Simulation summary

HSE predicts that K2MnU3O11 (R-3c) has a theoretical band gap of 3.09 eV.